Calculated properties

DFT-PBEsol predicts that orthorhombic In₂AlN₃ (#36) (-2.4% equibiaxial strain in (100)) has a computed lowest direct band-gap energy E_dir of 0.922 eV. DFT-PBE gives cubic Sr₃PbF₈ (#221) a compression modulus of 66 GPa. vdW-DF-C09 gives CdCl2-type cobalt chloride (#166) ([11-20] axis strained by +1.6%, remaining dimensions unchanged) a magnetic moment of 1.00 μB/atom. MACE-MPA-0 (machine-learned potential) predicts that tetragonal AuAg₉In₂ (#123) (-2.4% equibiaxial strain in (100)) has an E_strain of 4.859 meV atom⁻¹ and an average in-plane stress (tensile positive) of -1.898 GPa. DFT-r2SCAN gives monoclinic RbK₇Mn₂O₆ (#12) a computed E_CBM − E_VBM over the mesh k-points only (may exceed the true E_g, taken as 0 if below 0.1 eV) of 0.18 eV. PET-OMAD-S (machine-learned potential) predicts that trigonal PbSi₄C₅ (#156) has an average volume per atom of 11.7 Å3/atom. rigid-ion Morse (force field) gives orthorhombic MgZnSiO₄ (#24) a frequency of the lowest Γ-point optical mode (negative values denote imaginary frequencies) of 100.5 cm-1. PET-OMat-S (machine-learned potential) predicts that monoclinic MnFeB₈ (#10) ([001] axis strained by -3%, remaining dimensions unchanged) has an E_strain of 17.08 meV atom⁻¹ and a σ_uniaxial (tensile > 0) of -26.37 GPa. DFT-PBEsol predicts that MgCd3S2Se2 (P3m1) has a frequency of the lowest Γ-point optical mode (negative values denote imaginary frequencies) of 30.40 cm-1. MACE-MPA-0 (machine-learned potential) predicts that monoclinic ZrHfO₄ (#4) has an average volume per atom of 12.0 Å3/atom. PBE+D3 predicts that tetragonal MgSnO₂ (#129) has a computed lowest direct band-gap energy E_dir of 1.750 eV. SevenNet-l3i5 (machine-learned potential) gives spinel zinc indate a polycrystalline longitudinal sound velocity of 5.816 km s⁻¹, a S-wave velocity of the polycrystalline material of 2.982 km s⁻¹ and a θ_D from elastic constants of 419.9 K.